{"compound": "Hg₆CdTe₇", "space_group": "R3m, #160", "method": "BEEF-vdW", "remark": "without LO-TO splitting", "highest zone-center phonon frequency [cm⁻¹]": 135}
{"compound": "RuPbTeO₆", "space_group": "P312, #149", "system": "under an applied pressure of 2.5 GPa", "method": "HSE06", "remark": "without LO-TO splitting", "highest zone-center phonon frequency [cm⁻¹]": 688}
{"compound": "TlIrHfMg", "space_group": "F-43m, #216", "system": "at the lattice parameters of MgHfIrAl", "method": "r2SCAN", "remark": "without LO-TO splitting", "highest zone-center phonon frequency [cm⁻¹]": 315}
{"compound": "RhZn₆Ti", "space_group": "Fm-3m, #225", "method": "PET-OMat-S (machine-learned potential)", "remark": "without LO-TO splitting", "highest zone-center phonon frequency [cm⁻¹]": 275}
{"compound": "YCsS₂", "space_group": "R-3m, #166", "method": "PBEsol", "remark": "without LO-TO splitting", "highest zone-center phonon frequency [cm⁻¹]": 268}
{"compound": "Ba₄O₃", "space_group": "P-43m, #215", "system": "ε_biax = +1.2% in the (111) plane", "method": "HSE06", "remark": "without LO-TO splitting", "highest zone-center phonon frequency [cm⁻¹]": 322}
{"compound": "CsNaI2", "space_group": "P4/nmm", "method": "HSE06", "remark": "without LO-TO splitting", "highest zone-center phonon frequency [cm⁻¹]": 174}
{"compound": "CuRu₂Hf₃", "space_group": "P4/mmm, #123", "method": "PET-OMat-S (machine-learned potential)", "remark": "without LO-TO splitting", "highest zone-center phonon frequency [cm⁻¹]": 196}
{"compound": "RuNbP", "space_group": "F-43m, #216", "method": "PET-MAD-S 1.6 (machine-learned potential)", "remark": "without LO-TO splitting", "highest zone-center phonon frequency [cm⁻¹]": 278}
{"compound": "Zn₂Pt₂LaMg", "space_group": "P-3m1, #164", "method": "SevenNet-0 (machine-learned potential)", "remark": "without LO-TO splitting", "highest zone-center phonon frequency [cm⁻¹]": 208}
{"compound": "L21 TiRh₂Mn", "system": "at the lattice parameters of MnRh₂Ga", "method": "r2SCAN", "remark": "without LO-TO splitting", "highest zone-center phonon frequency [cm⁻¹]": 265}
{"compound": "Ga₂NSb", "space_group": "Pmc2₁, #26", "system": "+1.2% strain applied along the [100] axis", "method": "PET-OMat-S (machine-learned potential)", "remark": "without LO-TO splitting", "highest zone-center phonon frequency [cm⁻¹]": 505}